{"compound": "NaLiGa2Si4O12", "space_group": "C2", "method": "DFT (r2SCAN)", "bulk modulus B [GPa]": 128}
{"compound": "CuPdF4", "space_group": "P21/c", "method": "DFT (r2SCAN)", "bulk modulus B [GPa]": 43}